{"compound": "aluminum (110) surface, bare before adsorption, with 17.8 × 10¹⁴ O atoms/cm² adsorbed", "system": "0.90 nm^2 surface supercell", "method": "r²SCAN+rVV10", "remark": "a rebuilt layer, which a real surface needn't reach", "mean Bader charge of lifted surface Al bonded to 4 O from the added atoms, before modification [e]": -0.04, "mean Al–Al back-bond length before modification (intact bonds, lifted surface Al bonded to 4 added O) [Å]": 2.796, "bond length d_avg after modification (unbroken backbonds to Al neighbors, lifted surface Al coordinated to 4 added O) [Å]": 2.890}
{"compound": "W", "space_group": "Im-3m", "system": "in tension along [210], other stresses relaxed", "method": "GGA-PBEsol", "remark": "the same calculation in r2SCAN missed its lab check", "theoretical tensile strength, taken at the first true-stress peak [GPa]": 30.2}
{"compound": "a-Al₂O₃ with 7.2 F/nm²", "system": "reaction Al* + F* + Al(CH3)3(g) → Al(CH3)* + AlF(CH3)2(g) at a top Al atom (originally bonded to 2 O and 2 F), 1.11 nm^2 surface supercell", "method": "ωB97M-V//r²SCAN+rVV10", "remark": "not checked against measurements; one patch of a glass that a learned potential made; the surface is metastable, as it has a lower form", "ΔE of ligand uptake [eV]": -0.30}
{"compound": "ZrO2", "space_group": "Pca21", "system": "Gd on Zr's site", "method": "DD-RSH-CAM", "minimum Gd–O interatomic distance in charge state +1 [Å]": 2.15, "off-center displacement of Gd (charge state +1) [Å]": 0.25, "minimum Gd–O interatomic distance in charge state -1 [Å]": 2.19, "off-center displacement of Gd (charge state -1) [Å]": 0.07}
{"compound": "reaction Ti(CH3)(Cp)* → Ti(CH3)* + (Cp)* on N/Ti-terminated TiN(100)", "method": "harmonic transition-state theory on r²SCAN+rVV10//rev-vdW-DF2", "remark": "the same calculation in rev-vdW-DF2 missed its lab check on barriers; only an estimate, as no saddle converged", "log10 kf(200 °C) in s⁻¹": -14.7, "log10 kf(300 °C) in s⁻¹": -9.8, "log10 kf(400 °C) in s⁻¹": -6.3, "log10 of the site-normalized backward rate constant in s⁻¹ at unit coverages, 300 °C": 6.3}
{"compound": "amorphous oxide with a metal composition of In:Ga:Zn = 2:2:1", "system": "O atom (bonded to 2 In and 1 Ga at 1.88 to 2.06 Å), quenched structure 5, no defects", "method": "r²SCAN with semicore states", "remark": "such values missed their lab check; a learned potential made the glass", "¹⁷O C_Q [MHz]": 5.65}
{"compound": "Si(001) surface with a 2×1 surface unit cell and Cl termination", "system": "reaction SiH3(g) + Cl* → SiH3Cl(g) (abstraction by a radical) at a surface Si atom, periodic surface cell, 2.36 nm²", "method": "transition-state theory on rev-vdW-DF2//r²SCAN+rVV10", "remark": "r2SCAN+rVV10 missed its lab check on barriers; a barrierless path may exist", "log10 r (r in s⁻¹ per free site), from the gas phase at 1 Torr and 400 °C": 3.9, "log10 r (r in s⁻¹ per free site), from the gas phase at 1 Torr and 600 °C": 4.0, "log10 r (r in s⁻¹ per free site), from the gas phase at 1 Torr and 800 °C": 4.0, "log10 r (r in s⁻¹ per free site), from the gas phase at 1 Torr and 1000 °C": 4.1}
{"compound": "*Ni(PF₃)₂ → *Ni(PF₃) + *PF₃ on the Si-terminated (111) facet of NiSi₂", "method": "rev-vdW-DF2", "length of the breaking Ni-P bond in the transition state [Å]": 2.41, "transition-state imaginary-mode wavenumber with immobile slab atoms, sign dropped [cm^-1]": 53, "Q_ads^TS (Bader, net) [e]": -0.32, "zero-point vibrational energy correction to the forward reaction barrier [eV]": -0.03}